First-principles data

Within PBE+D3, InGaS2 in P-6m2 is found to have a calculated lowest direct bandgap of 1.040 eV.

Within GLLB-SC, monoclinic magnesium metagermanate in C2/m, no. 12 (+1.5% uniaxial strain along [100]) (remark: doubtful) is found to have a hole conductivity effective mass (directional harmonic mean) of 3.628 m_0.

Within PET-OMAD-S (machine-learned potential), Sc2La in Fd-3m is found to have a formation enthalpy of 0.30 eV/atom.

Within optB88-vdW, CuInBr4 in P3m1 is found to have a density of electronic states g(E) within roughly 0.2 eV on either side of the Fermi level of 1.129 states/eV per atom and a largest local spin magnetic moment μ_spin of 0.005 μ_B.

Within HSEsol, trigonal ScInAlN3 in P3m1, no. 156 is found to have a calculated energy gap of 2.87 eV.

Within GGA-PBEsol, ScTaMn4 in P-6m2 (+2.4% biaxial strain in the (0001) plane) is found to have a density of electronic states g(E) within roughly 0.4 eV on either side of the Fermi level of 1.337 states/eV per atom, an elastic strain energy of 14.97 meV atom⁻¹ and a mean in-plane stress (negative in compression) of 7.596 GPa.

Within GGA-PBE, monoclinic YMn6Co6 in C2/m, no. 12 is found to have a largest local spin magnetic moment μ_spin of 2.780 μ_B.

TaW2CN2 in P-6m2 was studied in GGA-PBE, where its density of electronic states g(E) within roughly 0.2 eV on either side of the Fermi level equals 0.318 states/eV per atom.

rhombohedral ordered InSe0.5S0.5 in R3m, no. 160 (-0.75% uniaxial strain along [0001]) was studied in PBE+D3(BJ), where its mean ε_trans equals 0.126 %.

Within SevenNet-0 (machine-learned potential), orthorhombic ordered In0.25Ga0.75As in Amm2, no. 38 is found to have a volume per atom of 25.2 Å³ per atom.

Within GGA-PBE, tetragonal ordered SnS0.25Se0.75 in P4/mmm, no. 123 (on the lattice of Pb4SSe3) is found to have a lowest optical phonon frequency at Γ (imaginary shown as negative) of -101.6 cm-1.

Within SCAN, Li2NaAs in Fm-3m is found to have a formation enthalpy of -0.70 eV/atom.

orthorhombic NbHf7Si8 in Pmmm, no. 47 was studied in r2SCAN meta-GGA, where its density of electronic states g(E) within roughly 0.4 eV on either side of the Fermi level equals 0.458 states/eV per atom.

rhombohedral HgGaSn2O6 in R3, no. 146 was studied in GGA-PBE (remark: doubtful: it includes the strain energy of another functional's geometry), where its formation enthalpy equals -1.12 eV/atom.

wurtzite aluminum arsenide was studied in GFN1-xTB (tight binding), where its transverse wave speed c_T in a polycrystalline solid equals 2.651 km s⁻¹ and its Debye temperature from elastic constants equals 316.9 K. As measured, AlAs (F-43m) has a Debye temperature of 416 K (single crystal).

monoclinic Ba2LaNbO6 in C2/m, no. 12 (+2% biaxial strain in the (001) plane, other dimensions held) was studied in RPBE, where its calculated lowest direct bandgap equals 3.151 eV.

cubic Y3ScCu4 in Im-3m, no. 229 (+1% biaxial strain in the (111) plane, other dimensions held) was studied in GGA-PBEsol, where its density of electronic states g(E) within roughly 0.2 eV on either side of the Fermi level equals 0.646 states/eV per atom, its elastic strain energy equals 2.085 meV atom⁻¹ and its mean in-plane stress (negative in compression) equals 1.822 GPa.

Li2Sn2O5 in Ccc2 (+0.5% uniaxial strain along [010]) was studied in GGA-PBEsol, where its volume per atom equals 15.1 Å³ per atom.

Within PET-OMat-S (machine-learned potential), hexagonal HfVN2 in P-6m2, no. 187 (+1.2% biaxial strain in the (0001) plane) is found to have a volume per atom of 10.3 Å³ per atom.

rhombohedral Ta3Se8 in R-3, no. 148 was studied in MACE-MPA-0 (machine-learned potential), where its single-crystal elastic constant C44 equals 33.21 GPa, its Poisson's ratio from the Hill-averaged bulk and shear moduli equals 0.221, its v_L (polycrystal) equals 3.008 km s⁻¹, its transverse wave speed c_T in a polycrystalline solid equals 1.801 km s⁻¹ and its Debye temperature from elastic constants equals 203.3 K.

Within GGA-PBE, Bi2RuFeO6 in R3 (-0.8% biaxial strain in the (0001) plane) is found to have a density of electronic states g(E) within roughly 0.2 eV on either side of the Fermi level of 0.722 states/eV per atom, a spin polarization ratio near the Fermi energy of 30.35 %, a largest local spin magnetic moment μ_spin of 3.679 μ_B, an elastic strain energy of 1.151 meV atom⁻¹ and a mean in-plane stress (negative in compression) of -1.748 GPa.

monoclinic Mn2ZnS3 in C2/c, no. 15 was studied in GGA-PBEsol (remark: not the ground state), where its formation enthalpy equals -0.47 eV/atom.

Within SevenNet-0 (machine-learned potential), tetragonal Sr4Bi2O in I4/mmm, no. 139 is found to have a G_Hill of 13.29 GPa, a Hill-averaged Young's modulus of 35.39 GPa, a single-crystal elastic constant C11 of 53.48 GPa, a single-crystal elastic constant C12 of 24.00 GPa, a single-crystal elastic constant C13 of 25.46 GPa and a single-crystal elastic constant C33 of 57.54 GPa.

Within PET-OMat-S (machine-learned potential), trigonal ordered AlP0.5As0.5 in P3m1, no. 156 (at 1 GPa) is found to have a volume per atom of 21.9 Å³ per atom.